Calculated properties

DD-PBE0 on HSE06 geometries predicts that Ti_i in GaN (charge +3, spin 1/2, about Cs symmetry, nucleus: Ga with 4 N at 1.93 to 2.10 Å, 6.31 Å from the atom with the most spin) has a ⁶⁹Ga quadrupole coupling constant of 35.0 MHz and a spin-up minus spin-down electron count in the atom's Voronoi cell of 0.001 electrons.